First-principles data

formula & space group & system & functional & remark & result \\
\hline
Ca$_2$AlGaSb$_2$O$_{10}$ & C2, no. 5 & - & PBEsol & - & volume 12.6 Å3/atom \\
ZrHgSe2 & R3m & - & r2SCANh & - & volume 29.1 Å3/atom \\
Ti$_6$Cd$_2$Cu & Fmmm, no. 69 & +2.25% [010] uniaxial strain & r2SCAN & - & longest Cu bond length in the first coordination shell 3.025 Å \\
Zr$_2$TiPd$_2$In$_3$ & Amm2, no. 38 & - & HSE03 & - & DOS near E$_F$ (about ±0.2 eV) 0.461 states/eV per atom; spin polarization around the Fermi energy 24.93 %; largest local spin magnetic moment μ$_{spin}$ 0.784 Bohr magnetons \\
SnNbGe$_2$ & Pmc2$_1$, no. 26 & - & PET-OMat-S (machine-learned potential) & - & shear modulus (VRH average) 35.82 GPa; VRH Young's modulus 95.30 GPa; Poisson's ratio ν$_H$ in the Hill approximation 0.330; longitudinal wave speed c$_L$ in a polycrystal 4.370 km/s; speed of sound (shear waves, polycrystal) 2.201 km/s; elastic Debye temperature θ$_D$ 270.5 K \\
TaAu & Cmme, no. 67 & at 5 GPa & r2SCAN & - & volume 17.2 Å3/atom \\
YScNb$_2$Ge$_2$ & P4mm, no. 99 & - & HSE06 & - & ΔE$_f$ -0.74 eV/atom \\
CrNi$_4$ & I4/m, no. 87 & - & BEEF-vdW & - & softest optical mode frequency at q = 0 (negative if unstable) 196.0 cm⁻¹ \\
MgSe (magnesium selenide) & Pmmn, no. 59 & - & PBEsol & - & shear modulus (VRH average) 11.02 GPa; VRH Young's modulus 29.69 GPa; Poisson's ratio ν$_H$ in the Hill approximation 0.347; longitudinal wave speed c$_L$ in a polycrystal 3.931 km/s; speed of sound (shear waves, polycrystal) 1.901 km/s \\
Sc5Co4Fe & P4/mmm & - & r2SCAN & - & DOS near E$_F$ (about ±0.2 eV) 0.529 states/eV per atom; spin polarization around the Fermi energy -9.61 %; largest local spin magnetic moment μ$_{spin}$ 2.765 Bohr magnetons \\
Ir3Pd3Ge2Si & P-6 & - & r2SCAN & - & DOS near E$_F$ (about ±0.2 eV) 0.605 states/eV per atom \\
Fe2Si & P-3m1 & +0.5% biaxial strain in the (0001) plane & SevenNet-l3i5 (machine-learned potential) & - & softest optical mode frequency at q = 0 (negative if unstable) 149.5 cm⁻¹ \\
TlF (thallium(I) fluoride) & P4/nmm, no. 129 & at 0.5 GPa & r2SCAN+rVV10 & - & calculated smallest valence-to-conduction band gap at the same k-point 3.240 eV \\
Ta$_2$CrIr & P4/mmm, no. 123 & -2.4% (001) biaxial strain & r2SCAN & - & volume 15.1 Å3/atom \\
Cd$_3$ZnS$_2$Te$_2$ & P3m1, no. 156 & at 3 GPa & HSE06 & - & calculated smallest valence-to-conduction band gap at the same k-point 1.013 eV \\
HfNb$_2$VC$_4$ & P4/mmm, no. 123 & - & r2SCAN & - & mass per unit volume 8.707 g cm⁻³; mean nearest-neighbour distance 2.227 Å; unit-cell parameter a 4.453 Å; c 4.456 Å; mean distance d$_{avg}$ of the 6 nearest atoms from the Nb site 2.227 Å \\
Mg$_3$CdO$_4$ & Cmmm, no. 65 & - & PET-OMat-S (machine-learned potential) & without LO-TO splitting & top zone-centre optical mode 554 cm⁻¹ \\
AlBN$_2$ & P3m1, no. 156 & - & SCAN+rVV10 & - & volume 8.2 Å3/atom \\
Sr3CaO4 & Cmmm & - & PBEsol & - & ΔE$_f$ -2.84 eV/atom \\
Ga$_2$Y$_3$N$_5$ & R3m, no. 160 & - & PBEsol & - & ΔE$_f$ -0.97 eV/atom \\
VReS3Te & P3m1, no. 156 & - & rVV10 & - & softest optical mode frequency at q = 0 (negative if unstable) 33.25 cm⁻¹ \\
SrTaP$_2$O$_8$ & C2/m, no. 12 & - & HSE06 & - & ΔE$_f$ -2.64 eV/atom \\
Sr$_2$Mg$_2$PdPtSi$_4$ & C222, no. 21 & +0.75% (100) biaxial strain & PET-OMat-S (machine-learned potential) & - & softest optical mode frequency at q = 0 (negative if unstable) 80.85 cm⁻¹ \\
AgAl3P2Se2 & P-4m2 & - & r2SCAN & doubtful & mean κ$_{lat}$ (T = 300 K) 2.920 W/mK; lattice thermal conductivity κ$_⊥$ (normal to c) at 300 K 3.970 W/mK; lattice thermal conductivity parallel to c (300 K) 0.820 W/mK; orientation-averaged phonon thermal conductivity at 300 K for isotopically pure material 2.946 W/mK \\